1. MgTi4Co5 [P4/mmm, #123]: r²SCAN+rVV10 surface energy of the lowest termination of the easiest face 0.80 J/m², work function of the lowest termination of the easiest face 3.57 eV
2. KAg [R-3m, #166]: r²SCAN density 2.87 g/cm³, energy above competing phases 46 meV/atom, cohesive energy 1.81 eV/atom, states at Fermi level 0.32 per eV per atom
3. TiPtZn2 [Fm-3m, #225]: r²SCAN density 10.81 g/cm³, energy above competing phases 85 meV/atom, cohesive energy 3.85 eV/atom, states at Fermi level 0.56 per eV per atom
4. Sr2MnZn2As2O2 [I4/mmm, #139]: r²SCAN shear modulus 43 GPa, Young's modulus 107 GPa